First-principles data

1. CsHgSbTe3 (No. 61): r2SCAN meta-GGA formation energy -0.53 eV per atom
2. CdGeN2 (cadmium germanium nitride) (No. 122): r2SCAN meta-GGA formation energy -0.08 eV per atom